{"compound": "Ru (0001), bare", "system": "reaction [C3H7O]* + HfCl4 → Cl* + [C3H7O]HfCl3* at a full inhibitor layer of isopropanol (bound by iPrOH → C3H7O* + ½ H2; 3.8 per nm²), less one molecule per cell,, cell footprint 1.57 nm²", "method": "rev-vdW-DF2//r²SCAN+rVV10", "remark": "not checked against measurements; a higher saddle may lie on the way; an unconfirmed saddle", "ΔE‡ relative to the separated reactants [eV]": -2.73, "barrier height measured from the adsorbed state [eV]": 0.20}
{"compound": "non-crystalline Al2O3 with 7.2 surface OH groups per square nanometer", "system": "reaction O-H* + Mo(NtBu)2(NMe2)2 → O-Mo(NtBu)2(NMe2)* + HNMe2 (Mo(NtBu)2(NMe2)2 = bis(tert-butylimido)bis(dimethylamido)molybdenum) at a full inhibitor layer of (dimethylamino)trimethylsilane (bound by SiMe3(NMe2) + H* → SiC3H9* + C2H7N; 2.7 per nm²), cell footprint 1.11 nm²", "method": "r²SCAN+rVV10", "remark": "not checked against measurements; one patch of a glass that a learned potential made; the slab has a lower form", "ΔE‡ relative to the separated reactants [eV]": 2.03, "ΔE_TS, inhibited minus uninhibited surface, each at its best site [eV]": 3.21, "E(adsorbed products) − E(separated reactants) [eV]": 1.43, "reaction energy including product desorption, relative to the separated reactants [eV]": 0.85}
{"compound": "TiN(100) (clean surface)", "system": "reaction Ru(C6H6)(chd) → Ru(chd)* + C6H6* (and then C6H6 leaves to the gas; Ru(C6H6)(chd) = (benzene)(1,3-cyclohexadiene)ruthenium), cell footprint 1.16 nm²", "method": "r²SCAN+rVV10", "remark": "this method missed its lab check on barriers; a higher saddle may lie on the way", "ΔE‡ relative to the separated reactants [eV]": -0.96}
{"compound": "a-Si3N4 surface bearing 4.3 NH2 groups and 4.3 NH groups per nm²", "system": "reaction [C5HF6O2]* + HfCl4 → Cl* + [C5HF6O2]HfCl3 at a full inhibitor layer of hexafluoroacetylacetone (enol) (bound by Hhfac + NH2* → C5HO2F6* + NH3; 1.7 per nm²), cell footprint 1.16 nm²", "method": "rev-vdW-DF2//r²SCAN+rVV10", "remark": "not checked against measurements; its edge-sharing tetrahedra may be unusually reactive; one patch of a glass that a learned potential made; the slab has a lower form", "ΔE‡ relative to the separated reactants [eV]": 1.02, "barrier height measured from the adsorbed state [eV]": 1.56, "E(adsorbed products) − E(separated reactants) [eV]": -0.71, "reaction energy including product desorption, relative to the separated reactants [eV]": -0.11}
{"compound": "Cu (111), bare", "system": "reaction [C4H9S]* + AlMe3 → Me* + [C4H9S]AlMe2 (AlMe3 = trimethylaluminium) at a full inhibitor layer of butanethiol (bound by BuSH → C4H9S* + ½ H2; 6.1 per nm²), less one molecule per cell,, cell footprint 1.48 nm²", "method": "r²SCAN+rVV10", "remark": "not checked against measurements", "ΔE‡ relative to the separated reactants [eV]": 0.68, "barrier height measured from the adsorbed state [eV]": 1.23, "E(adsorbed products) − E(separated reactants) [eV]": 0.03, "reaction energy including product desorption, relative to the separated reactants [eV]": 0.96}
{"compound": "(0001)-oriented 4H-SiC whose topmost Si atoms each carry one OH", "system": "reaction O-H* + SiMe3(NMe2) → O-SiMe3* + HNMe2 (SiMe3(NMe2) = (dimethylamino)trimethylsilane), cell footprint 0.98 nm²", "method": "ωB97M-V//r²SCAN+rVV10 with a CCSD(T) cluster correction", "remark": "r2SCAN+rVV10 missed its lab check on barriers; a higher saddle may lie on the way; on the hexagonally stacked one of this polytype's two terraces", "ΔE‡ relative to the separated reactants [eV]": 0.90}
{"compound": "non-crystalline HfO2 with 6.7 surface OH groups per square nanometer", "system": "reaction O-H* + HfCp(NMe2)3 → O-Hf(C5H5)(NMe2)2* + HNMe2 (HfCp(NMe2)3 = (cyclopentadienyl)tris(dimethylamido)hafnium) at a full inhibitor layer of ethanethiol (bound by EtSH + OH* → C2H5S* + H2O; 3.3 per nm²), cell footprint 1.19 nm²", "method": "r²SCAN+rVV10", "remark": "not checked against measurements; a surface atom is drawn up, over an unknown barrier; an unconfirmed saddle; one patch of a glass that a learned potential made", "ΔE‡ relative to the separated reactants [eV]": -0.10, "barrier height measured from the adsorbed state [eV]": 0.79, "ΔE_TS, inhibited minus uninhibited surface, each at its best site [eV]": 1.63}
{"compound": "OSG (SiCOH) with a Si-CH2-Si to Si-O-Si ratio of 1:3 (Si32C16O48H32 cell)", "system": "reaction Si-C + H2O → Si-OH + H-C of one molecule with one Si-C bond, minimum over the sampled bonds of this type", "method": "r²SCAN on r²SCAN+rVV10 geometries", "remark": "barely checked against measurements; the glass is a bond-switching model; probably about 0.2 eV too low, to judge by coupled cluster on molecules", "TS energy (relative to the isolated molecule and bare glass) [eV]": 1.65}
{"compound": "W (110), bare", "system": "reaction Si2Cl6 → Si2Cl6* (between the inhibitors) at a full inhibitor layer of (dimethylamino)trimethylsilane (bound by SiMe3(NMe2) → SiC5H14N* + ½ H2; 2.0 per nm²), cell footprint 1.48 nm²", "method": "optB88-vdW//r²SCAN+rVV10", "remark": "not checked against measurements; the inhibitors move aside, over an unknown barrier; the top may be a constrained point on the way into the layer", "ΔE‡ relative to the separated reactants [eV]": 0.77, "barrier height measured from the adsorbed state [eV]": 1.45}
{"compound": "non-crystalline SiO2 with 4.1 surface OH groups per square nanometer", "system": "reaction O-H* + HfCl4 → O-HfCl3* + HCl at a full inhibitor layer of pivalic acid (bound by tBuCOOH + OH* → C5H9O2* + H2O; 2.8 per nm²), cell footprint 1.45 nm²", "method": "ωB97M-V//r²SCAN+rVV10", "remark": "not checked against measurements; one patch of a glass that a learned potential made; the slab has a lower form", "ΔE‡ relative to the separated reactants [eV]": -0.60, "barrier height measured from the adsorbed state [eV]": 0.74, "ΔE_TS, inhibited minus uninhibited surface, each at its best site [eV]": 0.11, "E(adsorbed products) − E(separated reactants) [eV]": -0.82, "reaction energy including product desorption, relative to the separated reactants [eV]": -0.91}
{"compound": "amorphous SiC:H with a hydrogen content of 42 at.% (simulation cell Si40C44H60)", "system": "reaction Si-C + HF → Si-F + H-C of one molecule with one Si-C bond, scission of one typical 1.95 Å bond, first shell of attacked Si: 1 H + 3 C, of departing C: 4 Si, Si–C–Si angles involving this bond 108°, 109° and 110°", "method": "r²SCAN on r²SCAN+rVV10 geometries", "remark": "barely checked against measurements; the glass is a bond-switching model; probably about 0.2 eV too low, to judge by coupled cluster on molecules; the highest of 2 saddles; a higher saddle may lie on the way", "TS energy (relative to the isolated molecule and bare glass) [eV]": 2.05, "barrier to reaction from the molecule's energetically most favourable state beside the bond [eV]": 2.04}
{"compound": "Mo (110), bare", "system": "reaction [C4H4N]* + MoCl5 → Cl* + [C4H4N]MoCl4* at a full inhibitor layer of pyrrole (bound by pyrrole → C4H4N* + ½ H2; 4.6 per nm²), cell footprint 1.54 nm²", "method": "optB88-vdW//r²SCAN+rVV10", "remark": "not checked against measurements; an unconfirmed saddle", "ΔE‡ relative to the separated reactants [eV]": -0.59}
{"compound": "non-crystalline InGaZnO4 with 6.9 surface OH groups per square nanometer", "system": "reaction [C4H9S]* + Ru(tmm)(CO)3 → [C4H9S]Ru(tmm)(CO)2* + CO (Ru(tmm)(CO)3 = tricarbonyl(trimethylenemethane)ruthenium) at a full inhibitor layer of butanethiol (bound by BuSH + OH* → C4H9S* + H2O; 5.2 per nm²), cell footprint 1.16 nm²", "method": "optB88-vdW//r²SCAN+rVV10", "remark": "not checked against measurements; a higher saddle may lie on the way; from a constrained structure, not a true saddle; one patch of a glass that a learned potential made; the slab has a lower form", "ΔE‡ relative to the separated reactants [eV]": 2.11, "barrier height measured from the adsorbed state [eV]": 2.85}
{"compound": "amorphous SiOCN containing 11 atomic percent hydrogen (modeled as Si40O40N18C10H14)", "system": "reaction Si-O + NH3 → Si-NH2 + H-O of one molecule with one Si-O bond, at one 1.68 Å bond picked for a low transition state, with the attacked Si bonded to 2 O, 1 N and 1 C, and the leaving O to 2 Si at an angle of 153° to the bond", "method": "r²SCAN on r²SCAN+rVV10 geometries", "remark": "barely checked against measurements; the glass is a bond-switching model; probably about 0.2 eV too low, to judge by coupled cluster on molecules; the highest of 2 saddles", "TS energy (relative to the isolated molecule and bare glass) [eV]": 0.76}
{"compound": "trigonally bonded (sp²) a-BN", "system": "reaction B-N + H2 → B-H + H-N of one molecule with one B-N bond, a single typical 1.46 Å bond between the attacked B (bound to 3 N) and the leaving N (bound to 3 B, angles to the bond 119° and 129°)", "method": "rev-vdW-DF2 on r²SCAN+rVV10 geometries", "remark": "barely checked against measurements; the glass is a bond-switching model; probably about 0.2 eV too low, to judge by coupled cluster on molecules; the attacked bond doesn't fully break", "TS energy (relative to the isolated molecule and bare glass) [eV]": 1.88, "barrier to reaction from the molecule's energetically most favourable state beside the bond [eV]": 2.06}
{"compound": "hydroxylated monoclinic ZrO2(-111) with 4.5 bridging OH nm⁻²", "system": "reaction Ru(tmm)(CO)3 → Ru(tmm)(CO)2* + CO (Ru(tmm)(CO)3 = tricarbonyl(trimethylenemethane)ruthenium) at a full inhibitor layer of butylphosphonic acid (bound by BuPO3H2 + OH* → PC4H10O3* + H2O; 4.5 per nm²), cell footprint 1.33 nm²", "method": "rev-vdW-DF2//r²SCAN+rVV10", "remark": "not checked against measurements; a surface atom is drawn up, over an unknown barrier; from a constrained structure, not a true saddle; the reference layer relaxed to a lower form", "ΔE‡ relative to the separated reactants [eV]": 8.31, "barrier height measured from the adsorbed state [eV]": 8.82, "ΔE_TS, inhibited minus uninhibited surface, each at its best site [eV]": 7.39}
{"compound": "hydrogenated a-SiCN containing 39 atom % H (Si36N22C28H54 supercell)", "system": "reaction Si-C + H2O → Si-OH + H-C of one molecule with one Si-C bond, minimum over the sampled bonds of this type", "method": "r²SCAN on r²SCAN+rVV10 geometries", "remark": "barely checked against measurements; the glass is a bond-switching model; probably about 0.2 eV too low, to judge by coupled cluster on molecules", "TS energy (relative to the isolated molecule and bare glass) [eV]": 0.69}
{"compound": "bare Co(0001)", "system": "reaction MoO2Br2 → MoO2Br* + Br*, 0.84 nm² cell", "method": "rev-vdW-DF2//r²SCAN+rVV10", "remark": "r2SCAN+rVV10 missed its lab check on barriers", "ΔE‡ relative to the separated reactants [eV]": -2.69}